DFT results

We ran r2SCAN+U on CoF4 (space group P21/c) (element: Li) and found that its average binding energy of interstitial Li is 6.64 eV atom⁻¹, its V_avg for Li intercalation is 6.64 V, its volume increase of the Li-filled structure relative to the unfilled host is 2.3 %, its lithium atoms accommodated per host formula unit is 0.5 and its energy of the Li-filled structure relative to competing phases is 25 meV per atom.